r2SCAN predicts that PdBe2 (space group Pnma, no. 62) has a magnetization M of 0.00 μB per atom.
Meep, on r2SCAN gives Os5Al3 (space group P4/mmm, no. 123) an extinction ratio of the wire-grid polariser at a wavelength of 248 nm of 28.7 dB and an optical transmission through the wire-grid polarizer (WGP) at 248 nm of 48 %.
r2SCAN+rVV10 gives the SrZn2Sb2 (0001) surface (space group P-3m1, no. 164) an E_surf of 0.46 J/m2.
r2SCAN predicts that the Ba4SrO4 (0001) surface (space group R-3m, no. 166) has an E_surf of 0.50 J/m2.